Compound, Case, Functional, Remark, Result
(101) surface of α-cristobalite SiO2 with 4.9 Q³ silanols per nm², "reaction O-H* + AlH3(NMe3) → O-AlH2(NMe3)* + H2 (first ligand exchange), 1.63 nm² cell", transition-state theory on HSE06-D3(BJ)//r2SCAN+rVV10 with a CCSD(T) cluster correction, r2SCAN+rVV10 missed its lab check on barriers; this method's largest rise lies between other states, base-10 logarithm of the forward reaction rate (s⁻¹ per vacant site) for the gaseous reactant at 1 Torr and 100 °C 3.7; base-10 logarithm of the forward reaction rate (s⁻¹ per vacant site) for the gaseous reactant at 1 Torr and 200 °C 2.9; base-10 logarithm of the forward reaction rate (s⁻¹ per vacant site) for the gaseous reactant at 1 Torr and 300 °C 2.4; base-10 logarithm of the forward reaction rate (s⁻¹ per vacant site) for the gaseous reactant at 1 Torr and 400 °C 2.1; decadic logarithm of the unimolecular rate constant (s⁻¹) for reaction of the adsorbed complex at 100 °C 6.0; decadic logarithm of the unimolecular rate constant (s⁻¹) for reaction of the adsorbed complex at 200 °C 7.3
Si(100)(2×1) with two Cl atoms per dimer (one on each Si), "etch step ClF3(g) → ClF (near the surface, with no covalent bond to it) + F (held as an anion, near the surface but with no covalent bond to it) + F (on the site's own Si), with the surface's Si-Si parted (the first reaction of ClF3 near the Si-Si dimer bond of (*Si)2(*SiCl)SiCl), 1.18 nm² cell", transition-state theory on RPBE//r2SCAN+rVV10, r2SCAN+rVV10 missed its lab check on barriers; a spin crossing wasn't calculated; another bond may react more easily; the path was followed in a higher electronic state, "base-10 logarithm of the reaction rate in s⁻¹ per unoccupied site, starting from the gaseous reactant at 1 Torr and 25 °C -12.3; base-10 logarithm of the reaction rate in s⁻¹ per unoccupied site, starting from the gaseous reactant at 1 Torr and 250 °C -6.3; base-10 logarithm of the reaction rate in s⁻¹ per unoccupied site, starting from the gaseous reactant at 1 Torr and 600 °C -3.0"
"Ge(110), with one F on each top Ge atom", "etch step (*Ge)(*GeF)2GeF + MeOH(g) → (*Ge)(*GeF)2Ge(OCH3) + HF(g) (MeOH replacing F), 1.36 nm² cell", transition-state theory on ωB97M-V//r2SCAN+rVV10, r2SCAN+rVV10 missed its lab check on barriers; the products lie above the transition state, "log10 of the rate per vacant site in s⁻¹ for barrier crossing from the gas phase, 1 Torr and 25 °C 2.0; log10 of the rate per vacant site in s⁻¹ for barrier crossing from the gas phase, 1 Torr and 250 °C 1.5; log10 of the rate per vacant site in s⁻¹ for barrier crossing from the gas phase, 1 Torr and 600 °C 1.4; common logarithm of the elementary-step rate constant in s⁻¹ at 25 °C, referenced to the adsorbed state 2.1; common logarithm of the elementary-step rate constant in s⁻¹ at 250 °C, referenced to the adsorbed state 6.4; common logarithm of the elementary-step rate constant in s⁻¹ at 600 °C, referenced to the adsorbed state 8.6"